{"compound": "monoclinic Sc2Mg3Zn3", "space_group": "Pm, No. 6", "method": "r²SCAN", "ε′(633 nm)": -5.7, "imaginary part of the dielectric constant at a wavelength of 633 nm": 17}
{"compound": "monoclinic BaSc2F8", "space_group": "C2, No. 5", "method": "r²SCAN", "C11 [GPa]": 81.7, "C12 [GPa]": 36.1, "C13 [GPa]": 26.8, "C22 [GPa]": 74.5, "C23 [GPa]": 35.3, "C33 [GPa]": 84.8}